First-principles data

CCSD(T)//ωB97X-D3(BJ) run on gaseous AlBr3(thf), name: tribromo(tetrahydrofuran)aluminium (remark: not checked against measurements) finished: vertical ionization energy = 9.98 eV, adiabatic ionization energy = 9.29 eV, adiabatic electron affinity (the anion is in loosely held pieces) = 0.22 eV, anion vertical detachment energy (the anion is in loosely held pieces) = 2.86 eV
RPBE run on Fe at the bcc Mo Σ5 (210)[001] symmetric tilt GB, one impurity atom per 0.89 nm² (remark: only its sign in r2SCAN was checked against measurements) finished: Rice-Wang change in the work of separation per solute atom (negative if embrittling) (solute left where the cleavage finds it) = 0.05 eV
HISS + one-dimensional multiphonon theory with HSE06 coupling run on alpha-aluminium oxide, As substitutional on O, N↑ − N↓ equivalent to 0 μB at q = +3 and 1 μB at q = +2, higher-lying local minimum at q = +3 (remark: it has rearranged away from the named sites; one charge is never the lowest (negative U); the repulsion is overstated; such values missed their lab check badly, and real capture can be far faster) finished: direct multiphonon capture cross-section at 300 K (hole capture at charge +2) = 2.1e-24 cm²
DFT-r2SCAN run on amorphous oxide with a metal composition of In:Ga:Zn = 3:1:1, Zn atom (bonded to 4 O; 3.77 Å from the defect) at an O vacancy holding two H (charge +2; as one H on metal and a hydroxyl; the missing O was bonded to 1 In and 2 Ga; nearest metals Ga at 1.9 Å, Ga at 2.2 Å, In at 2.8 Å, In at 3.4 Å and In at 3.5 Å) (remark: such values missed their lab check; a learned potential made the glass) finished: quadrupole coupling C_Q of ⁶⁷Zn = -20.1 MHz, field-gradient asymmetry η = 0.54
DD-PBE0 on HSE06 geometries run on 4H-silicon carbide, Rh substitutional on Si, 4H polytype, charge -2, spin 3/2, on the hexagonal site of Si, about C3v symmetry, nucleus: Si with 4 C at 1.82 to 1.90 Å, 3.07 Å from the atom with the most spin, mean of 6 alike finished: net spin on the atom (in its Voronoi cell) = 0.039 electrons
r2SCAN+rVV10 run on Ru(0001), with a quarter layer of O in hcp hollows (2×2), gain peak (mostly the C-H stretch of CH bonded to two C and Ru; the higher in wavenumber of 2 such) in the infrared difference spectrum (after less before, reacting groups only, field normal to the surface, 20 cm-1 line width) of the step RuCp2 → Ru(C5H5)* + C5H5*, 1.0 nm² cell (remark: not checked against measurements; the product may have lower forms) finished: infrared intensity gained (per cell, as that of one line of the same height) = 1.6 km/mol
DD-PBE0 on HSE06 geometries run on zinc-blende SiGe (F-43m), Ag on Si's site, an ordered alloy, charge +1, spin 1, about Cs symmetry, nucleus: Si with 4 Ge at 2.40 Å, 5.97 Å from the atom with the most spin, mean of 4 alike finished: net spin on the atom (in its Voronoi cell) = 0.018 electrons
DFT-HSE06 run on Ga on As's site near the interface of Al2O3 on In0.5Ga0.5As(110), 0.7 Å into the In0.5Ga0.5As from interface 1, the upper (110) face of In0.5Ga0.5As against Al2O3, at a site bonded to 1 Al + 2 Ga + 1 In (remark: one site in one model) finished: net spin moment (charge state 0) = 0.00 μB, length of the Ga atom's shortest bond, to O (charge state 0) = 2.013 Å, intrinsic atomic orbital (IAO) charge of the Ga atom (charge state 0) = -0.04 e
RPBE//r2SCAN+rVV10 run on amorphous Si3N4 with 4.3 F and 4.3 NH per nm², etch step (*N)2(*NH)SiF + CHF3(g) → (*N)2SiF2 + *NH(CHF2) (CHF3 breaking the Si-N back bond (to *NH)), at the Si that starts bonded to F at 1.59, N at 1.69, N at 1.80 and N at 1.84 Å, whose 1.69 Å bond breaks, 1.16 nm² cell (remark: not checked against measurements; one patch of a glass that a learned potential made; one site of one small amorphous model; the surface is metastable, as it has a lower form) finished: adsorption energy before reaction (negative if bound) = 0.12 eV
PBEsol on r2SCAN geometries run on Cl/Al(111) at a coverage of 7.3 atoms/nm², recoil ejection of AlCl2 from the surface, outward momentum normal to the surface imparted to the entire AlCl2 moiety, attached via 2 Al–Cl bonds with its Al lying 2.07 Å beneath the topmost atom, 0.83 nm² simulation cell, 0 K (remark: the same calculation in r2SCAN missed its lab check on differences between elements' cohesive energies) finished: frozen-atom removal energy (to take neutral AlCl2 far away with every atom frozen) = 4.20 eV
r2SCAN+rVV10 run on one H atom on free-standing monolayer h-BN with a single B vacancy (remark: barely checked against measurements) finished: binding energy (at its deepest site, against the free atom, positive if bound) = 5.06 eV, energy relative to ½ H2 (at its deepest site) = -2.73 eV, energy relative to an adatom on the pristine sheet (at its deepest site) = -4.99 eV
r2SCAN+rVV10//rev-vdW-DF2 run on CH2CCH/Rh(100) adsorption system (remark: the same calculation in rev-vdW-DF2 missed its lab check) finished: formation energy (against CH4(g) and H2(g)) = 2.26 eV
r2SCAN+rVV10 on rescaled r2SCAN geometries run on hafnium diboride (P6/mmm), C interstitial migration (remark: not checked against measurements) finished: migration barrier for diffusion within the (001) plane (without zero-point energy) = 1.33 eV, migration barrier for diffusion within the (001) plane (with zero-point energy from r2SCAN) = 1.27 eV
r2SCAN with semicore states run on amorphous indium zinc oxide with an atomic In:Zn ratio of 1:2, Zn atom (bonded to 4 O at 1.93 to 2.01 Å), pristine, quenched model 4 (remark: such values missed their lab check; a learned potential made the glass) finished: quadrupole coupling C_Q of ⁶⁷Zn = -17.3 MHz
DFT-HSE06 run on an O vacancy with added NH near the interface of amorphous SiO2 on amorphous InGaZnO4, 2.2 Å into the amorphous InGaZnO4 from interface 1 (remark: one site in one model; the passivant doesn't stay bonded at the defect; the defect moves or rebonds away from this site) finished: net spin moment (charge state +4) = 2 μB, largest Hirshfeld spin of one atom, on N (charge state +4) = 0.96 μB
optB86b-vdW on r2SCAN geometries run on molybdenum mononitride (Pnma), Mg substitutional on Mo (remark: not checked against measurements; the perfect host can distort, which makes this less sure) finished: solution energy (against bulk Mg and bulk Mo) = -0.67 eV
optB88-vdW//rev-vdW-DF2 run on CCNH* dissociation to CCN* + H* at the (111) surface of platinum (remark: not checked against measurements) finished: reaction energy (each species adsorbed separately) = -0.03 eV
G0W0@ωB97X-D3(BJ)//ωB97X-D3(BJ) run on gaseous GeMe(OMe), name: methoxo(methyl)germanium finished: binding energy of occupied level 1 (counted from the highest, with levels of like energy grouped) = 8.7 eV, binding energy of occupied level 2 (counted from the highest, with levels of like energy grouped) = 10.7 eV, binding energy of occupied level 3 (counted from the highest, with levels of like energy grouped) = 11.3 eV, binding energy of occupied level 4 (counted from the highest, with levels of like energy grouped) = 13.2 eV, binding energy of occupied level 5 (counted from the highest, with levels of like energy grouped) = 14.1 eV, binding energy of occupied level 6 (counted from the highest, with levels of like energy grouped) = 15.2 eV
HSE06 on r2SCAN geometries run on amorphous In-Ga-Zn oxide (In:Ga:Zn = 2:3:1), O atom (bonded to 1 In and 2 Ga; 2.57 Å from the defect) at interstitial H (charge -1; as H on metal; nearest metals In at 1.9 Å, In at 2.0 Å, Ga at 2.7 Å, In at 3.1 Å and Zn at 3.2 Å) (remark: such values missed their lab check; a learned potential made the glass; usually not the lowest form at this charge; includes a lasting rearrangement of the glass) finished: quadrupole coupling C_Q of ¹⁷O = 5.54 MHz
BEEF-vdW on rev-vdW-DF2 geometries run on bare CoSi2(111), ending in a Si-Co-Si trilayer, ordered monolayer of the carboxylic acid C13H26O2 (R-COOH → RCOO* + ½ H2, R = dodecyl) (remark: this kind of calculation missed its lab check; at one density or more, includes a rearrangement of the surface) finished: packing density with the lowest energy per molecule (out of 3.28, 4.1 and 5.47) = 4.10 molecules/nm²
ωB97X-D3(BJ) run on the reactant complex of the gas-phase protolysis Rh(acac)(cod) + CH3CH(CH3)OH → Rh(CH3CH(CH3)O)(cod) + Hacac, singlet; Hacac: acetylacetone (enol), acac: acetylacetonate, cod: 1,5-cyclooctadiene finished: entropy at 298 K and 1 bar relative to the separated reactants = -171.0 J/(mol K), total Hirshfeld charge on the first reactant's atoms = 0.07 e
r2SCAN+rVV10 run on a 5-atom In cluster on Ir(111), lowest form found, unreacted with the surface (remark: this method missed its lab check) finished: binding energy per atom against isolated adatoms (positive if bound) = 0.09 eV, binding energy per atom against free atoms (positive if bound) = 3.75 eV, energy to split into adsorbed clusters of 3 and 2 atoms = 0.19 eV
r2SCAN on HSE06 geometries run on BN (F-43m), S on N's site next to a vacancy of B, charge +1, spin 1/2, about Cs symmetry, nucleus: B with 3 N at 1.53 to 1.55 Å and 1 S at 1.88 Å, 3.1 Å from the atom with the most spin, mean of 2 alike (remark: may be spin-contaminated; in a test radical the isotropic part was over 25% off the all-electron value) finished: isotropic ¹¹B hyperfine coupling a = 15.0 MHz, axial ¹¹B hyperfine coupling b (A∥ = a + 2b) = 4.52 MHz
harmonic transition-state theory on optB88-vdW//rev-vdW-DF2 run on reaction Cu(hfac)(cod)* → Cu(CF3C(O)CC(CF3)O)(cod)* + H* on Al-terminated θ-CuAl2(001) precovered with 1.6 CH3CH(CH2)CH3 per nm², 1.83 nm² cell, cod: 1,5-cyclooctadiene, hfac: hexafluoroacetylacetonate (remark: the same calculation in rev-vdW-DF2 missed its lab check on clean surfaces' barriers; the surface itself rearranges; an adsorbed state may be short-lived; it may split as it lands; the layer has a lower arrangement that the search missed; the layer rearranges into a lower form than its reference; may be too fast, as any rise to the separated fragments isn't counted) finished: log10 of the forward rate constant in s⁻¹ (200 °C) = -7.3, log10 of the forward rate constant in s⁻¹ (300 °C) = -3.6, log10 of the forward rate constant in s⁻¹ (400 °C) = -1.0